First-principles data

crystal	system	theory	In-O bond length (min) [Å]	maximum bond distance r_max(In–O) [Å]	In(surface)-N(adsorbate) bond distance [Å]
bare (111) surface of cubic bixbyite In2O3	surface In atom (bonded to 5 O, and to N of the adsorbate; 1.0 Å below the adsorbate-free surface's top heavy atom; one of 2 alike) beside intact adsorbed Hf(NMe2)4, coverage 0.56 per nm²	r2SCAN+rVV10	2.14	2.31	2.30